DFT results

1. CaGaI3 in C2/m: GLLB-SC hole mass (harmonic mean over directions) 1.023 m_e
2. Ag4AlGaB2S8 in C2, #5: DFT (PBEsol) (remark: doubtful: it relaxed to a cell whose proportions differ from the given one's by over 8%) hole mass (harmonic mean over directions) 0.817 m_e, energy of mixing from Ag2GaBS4 and Ag2AlBS4 in the I-4 structure -0.071 meV/atom
3. Be6NiO8 in Fm-3m, #225: SCAN hole mass (harmonic mean over directions) 0.992 m_e
4. CaNb2O6 in C2/m: DFT (PBEsol) (remark: doubtful) hole mass (harmonic mean over directions) 1.376 m_e
5. WMo2S6 in Cm, #8, ultrathin sheet, N = 4 layers: rVV10 hole mass (harmonic mean over directions) 0.826 m_e
6. hexagonal La2O3 in P-3m1: DFT (LDA) (remark: doubtful) hole mass (harmonic mean over directions) 1.538 m_e
7. NaAg11Sb4O16 in P2: hybrid DFT (HSE06) hole mass (harmonic mean over directions) 2.166 m_e
8. Mg2CdZn3S6 in P31m, #157: DFT (PBEsol) hole mass (harmonic mean over directions) 0.509 m_e, shear modulus (Hill average) 23.31 GPa, Young's modulus (Hill average) 62.67 GPa, highest zone-centre vibration of the computed cell 378.4 cm⁻¹, energy of mixing from MgZnS2 and CdZnS2 in the P3m1 structure -1.526 meV/atom, Poisson's ratio (Hill average) 0.344